First-principles data

## triclinic Re2SeTe3 (P-1, no. 2), neutral O_i defect, 36 atoms per supercell
r²SCAN results
calculated largest energy gap near the Fermi level: 0.695 eV
calculated electronic gap between occupied and empty levels: 0.695 eV

## rhombohedral Ta3WO6 (tantalum tungsten oxide) (R3, no. 146), Ti_Ta defect (site 3 of 3), 1 out of 12
HSE06 results
remark: doubtful: the cell isn't fully relaxed
substitutional energy: -3.02 eV

## In5AlAs6 (R3)
r²SCAN results
lattice parameter a: 7.368 Å
length of lattice vector c: 21.00 Å

## tetragonal Mg-La-Sn compound MgLaSn(100) (I4/mmm, no. 139), 9.1-Å-thick slab
SOGGA results
D(E) averaged from about 0.2 eV below to about 0.2 eV above EF: 0.761 states/eV per atom

## rhombohedral Sc-Pt-Ni compound Sc4PtNi3(11-20) (R-3m, no. 166), 4.5-Å-thick slab
PBEsol results
vacuum work function: 3.34 eV

## tetragonal Ru-Al compound RuAl2(101) (I4/mmm, no. 139), 11.7-Å-thick slab
HSE06 results
remark: doubtful: the k-mesh, or the interpolation on it, may be too coarse
vacuum work function: 4.24 eV

## monoclinic Ca-Mg-Sn compound Ca4MgSn3 (C2/c, no. 15), neutral V_Mg defect, 32 atoms per supercell
PBEsol results
D(E) averaged from about 0.4 eV below to about 0.4 eV above EF: 0.705 states/eV per atom

## Mg3Y2Lu2Co2 (P2/m)
PET-OMat-S (machine-learned potential) results
V/N: 23.3 Å³ per atom

## trigonal SrSnGe (strontium tin germanide) (P3m1, no. 156), In_Sn defect, 1 out of 9
HSE06 results
calculated electronic gap between occupied and empty levels: 0.000 eV

## hexagonal Th-Pt-In compound ThPtIn (P-62m, no. 189)
r2SCAN+SOC results
D(E) averaged from about 0.2 eV below to about 0.2 eV above EF: 0.401 states/eV per atom

## tetragonal CaPt2ZnSi (calcium platinum zinc silicide) (P4/nmm, no. 129), neutral V_Ca defect, 30 atoms per supercell
r²SCAN results
D(E) averaged from about 0.4 eV below to about 0.4 eV above EF: 0.418 states/eV per atom

## monoclinic SrIrZnO5 (strontium iridium zinc oxide) (C2/c, no. 15), neutral V_O defect (site 2 of 3), 32 atoms per supercell
r2SCAN+D3(BJ) results
remark: doubtful: the cells may be in different spin or electronic states, so their differences needn't come from the stated change
D(E) averaged from about 0.4 eV below to about 0.4 eV above EF: 0.285 states/eV per atom
DOS spin polarization near EF: -47.99 %
total spin magnetic moment of the cell: 7.994 μB
maximum atom-resolved spin moment: 1.140 μB

## trigonal V-W compound V5W4 (P-3m1, no. 164), Mo_W defect (next to 8 V), 1 out of 16
r²SCAN results
lattice parameter a: 4.330 Å
length of lattice vector c: 7.938 Å
mean dopant-site bond length (CN = 8): 2.644 Å
relative change in mean atomic volume: -0.051 %

## tetragonal Mo-Ni-Al compound MoNi2Al (P4/mmm, no. 123)
PBEsol results
remark: without LO-TO splitting
ω_max(Γ): 333 cm⁻¹

## orthorhombic W-Co compound W2Co3 (Fdd2, no. 43)
PET-OMat-S (machine-learned potential) results
V/N: 12.6 Å³ per atom

## orthorhombic GeN2OSi (Pmm2, no. 25), P_N defect (next to 1 Ge and 2 Si), 1 out of 16
HSE06 results
lattice parameter a: 3.013 Å
b-axis lattice constant: 9.046 Å
length of lattice vector c: 4.818 Å
mean dopant-site bond length (CN = 3): 2.192 Å
relative change in mean atomic volume: 1.495 %

## tetragonal Mg-Sc-Ti-Co compound MgScTi4Co6 (I4/mmm, no. 139)
OFR2 results
net magnetic moment μ: 0.26 μB/atom

## rhombohedral Ti-Pt-Al compound TiPt2Al4 (R-3m, no. 166)
PET-OMat-S (machine-learned potential) results
lowest zone-center optical phonon frequency (negative if imaginary): 80.10 cm⁻¹

## Cu2HgSnS3Se (Cm), I substituting for Se, 1 in 4
PBEsol results
remark: doubtful: it includes the strain energy of another functional's geometry
substitutional energy: 0.42 eV

## monoclinic RbFeS2 (rubidium iron sulfide) (C2/m, no. 12), Cl_S defect (2-fold site), 1 out of 20
HSE06 results
total spin magnetic moment of the cell: 1 μB
maximum atom-resolved spin moment: 3.512 μB

## tetragonal Sc-Ni-Zn compound Sc4Ni5Zn (P4/mmm, no. 123), neutral V_Zn defect, 40 atoms per supercell
r²SCAN results
average outward movement of the atoms coordinating the defect site: -0.007 Å
maximum host-atom displacement: 0.212 Å

## hexagonal Mo-Ni compound MoNi5(10-10) (P-62m, no. 189), 3.8-Å-thick slab
HSE06 results
remark: doubtful: it includes the strain energy of another functional's geometry
surface formation energy: 2.52 J/m^2

## tetragonal Zr-Ir-Pd compound ZrIr2Pd (P4/mmm, no. 123), W_Zr defect, 1 out of 8
r2SCAN+rVV10 results
substitutional energy: 2.15 eV

## monoclinic In3AlAs4 (indium aluminum arsenide) (Pm, no. 6)
HSE06 results
calculated largest energy gap near the Fermi level: 0.874 eV
calculated electronic gap between occupied and empty levels: 0.874 eV

## ScBiS2 (scandium bismuth sulfide), (010)-cut slab, ~7 Å slab cut parallel to {11-20} of the hexagonal parent structure, with Lu occupying the outermost Sc sites
vdW-DF-cx results
remark: doubtful
vacuum work function: 3.61 eV

## orthorhombic Co-Ni-Al compound CoNi3Al3(010) (Imm2, no. 44), 8.8-Å-thick slab
EAM (force field) results
surface formation energy: 1.48 J/m^2

## tetragonal Nb-In compound Nb5In (P4/mmm, no. 123)
PET-OMAD-S (machine-learned potential) results
formation energy per atom: 0.01 eV per atom

## tetragonal MgCdZn2Se4 (magnesium cadmium zinc selenide) (I-42m, no. 121), S_Se defect, 1 out of 16
r²SCAN results
substitutional energy: -0.23 eV

## rhombohedral BaC2F2O6Pb2 (R-3m, no. 166), Cu_Pb defect, 1 out of 8
HSE06+D3(BJ) results
remark: doubtful
calculated largest energy gap near the Fermi level: 3.119 eV

## orthorhombic Au2PRbSe4 (I222, no. 23)
r²SCAN results
calculated E_gap: 1.43 eV

## rhombohedral Nb2Cr3Si (niobium chromium silicide) (R-3m, no. 166), neutral Cr_Nb defect, 24 atoms per supercell
PBEsol results
D(E) averaged from about 0.4 eV below to about 0.4 eV above EF: 0.744 states/eV per atom
total spin magnetic moment of the cell: 0.097 μB
maximum atom-resolved spin moment: 0.166 μB
DOS spin polarization near EF: 6.15 %

## hexagonal ZrTaAlC (zirconium tantalum aluminum carbide) (P63mc, no. 186), (10-10) facet, 10.9-Å-thick slab
PET-MAD-S 1.6 (machine-learned potential) results
surface formation energy: 2.64 J/m^2